Computed values

When CsCu₂ICl₂ (P2₁/m, No. 11) is calculated with r2SCAN+rVV10, the lowest zone-centre optical mode frequency is 36 cm^-1 and the maximum zone-center phonon frequency with LO-TO splitting is 245 cm^-1.

We ran r2SCAN on TlCu₄S₃ (P4/mmm, No. 123) and found that its intrinsic resistivity at 300 K is 96.3 μΩ cm.

When Zr2NbCuZn2 (P4/mmm) is calculated with PBE, the volume is 17.2 Å^3/atom.

We ran HSE06+D3 on Zr₂Se₃S (Pm, No. 6) and found that its magnetic moment per atom is 0.00 μ_B/atom.

We ran r2SCAN+rVV10 on hexagonal InGaO₃ (P6₃/mmc, No. 194) and found that its formation energy from the elements is -2.03 eV atom⁻¹.

We ran r2SCAN, from the optical spectrum on Hg₃TaF₆ (P-31m, No. 162) and found that its Drude plasma frequency is 5.63 eV.

We ran r2SCAN on K₃InSiS₄ (P2₁, No. 4) and found that its volume is 28.9 Å^3/atom.

When Tl₅SbO₅ (Cmc2₁, No. 36) is calculated with r2SCAN, the hole effective mass in the heaviest direction is 3.38 m_e, the vertical energy spacing from the valence band edge to the next band below is 0.32 eV, the minimum energy separation to the next conduction band for states near the CBM is 0.04 eV, the smallest separation ΔE_min to the next band for near-edge hole states is 0.00 eV, the energy separation between the CBM and the opposite-spin conduction band edge is 0.00 eV and the energy separation between the VBM and the opposite-spin valence band edge is 0.00 eV.

We ran HSE06 on Ba₂TeO₅ (P4/mmm, No. 123) and found that its formation energy from the elements is -2.10 eV atom⁻¹.

We ran PBEsol on rutile IrO₂ and found that its magnetic moment per atom is 0.00 μ_B/atom.

When K₃NaAu₂As₂ (P2₁/m, No. 11) (gap: HSE06, wavelength: 1550, thickness: 500) is calculated with r2SCAN+rVV10 with independent particles and HSE06's gap, at long wavelengths, the long-wavelength refractive index (IPA) is 2.83 and the Δn(ω→0) in the IPA is 0.796.

We ran r2SCAN on ErSc3O6 (Pc) (no spin) and found that its volume is 12.2 Å^3/atom.

We ran r2SCAN+U on TlRaCoF₆ (F-43m, No. 216) and found that its calculated band gap Eg is 3.06 eV.

When LaBi₂TaO₇ (Imma, No. 74) is calculated with r2SCAN, the r2SCAN-calculated ε_inf is 5.83.

When AcGaO₃ (Pm-3m, No. 221) is calculated with a calculation of effective masses (r2SCAN on HSE06's structure, without spin-orbit coupling), the mean hole effective mass mh* is 1.30 m_e, the electron effective mass for density of states calculations is 0.28 m_e, the electron effective mass in the lightest direction is 0.29 m_e, the electron effective mass in the heaviest direction is 0.29 m_e, the energy separation to the next conduction band at the CBM is 0.62 eV and the hole density-of-states effective mass is 12.28 m_e.

When SrHgS₂ (C2/m, No. 12) is calculated with PBEsol, the formation energy from the elements is -1.13 eV atom⁻¹.